{"formula": "amorphous In-Ga-Zn oxide (In:Ga:Zn = 2:3:1)", "case": "12 Zn atoms, defect-free, quenched sample 4", "xc": "r²SCAN", "remark": "not checked against measurements; a learned potential made the glass", "initial-state Zn 1s core-electron binding energy (CEBE) relative to the mean of all Zn atoms, averaged across the 9 with bonds to 4 O [eV]": -0.03, "initial-state Zn 1s core-electron binding energy (CEBE) relative to the mean of all Zn atoms, averaged across the 3 with bonds to 5 O [eV]": 0.10}
{"formula": "β-Si3N4(10-10) surface with 4.5 NH2 groups and 4.5 NH groups per nm²", "case": "etch step (*N)2SiF2 + H2O(g) → (*N)SiF2(OH) + *NH (H2O breaking the Si-N back bond; once the site has reacted with 1 HF), 1.32 nm² cell", "xc": "rev-vdW-DF2//r2SCAN+rVV10", "remark": "not checked against measurements; other bonds change too", "energy change on forming the product from the separated reactants at the most favourable site identified [eV]": -0.68}
{"formula": "dried non-crystalline SiO2 with strained, surface-exposed Si and free OH at an areal density of 1.4 nm⁻²", "case": "C atom (bonded to 3 H and C; one of 4 alike) of intact adsorbed Zr(NEtMe)4, coverage 0.69 per nm²", "xc": "HSE06 ΔSCF on r2SCAN+rVV10 geometries", "remark": "its lab check passed, but had no case like this; one small patch, and a learned potential made the glass; the surface is metastable, as it has a lower form; at best metastable, as a reacted form is lower", "C 1s binding energy (referenced to the vacuum level of the adsorbate-free surface, calibrated to one measured line) [eV]": 290.18}
{"formula": "reaction Al(CH3CH(CH2)CH3)(Cp)* → Al(Cp)* + CH3CH(CH2)CH3* on Al/Cu-terminated η2-CuAl(001) (axes b < c < a)", "xc": "r2SCAN+rVV10//rev-vdW-DF2", "remark": "this method puts whole depositions too far uphill", "reaction energy for separately adsorbed reactants and products [eV]": 0.06}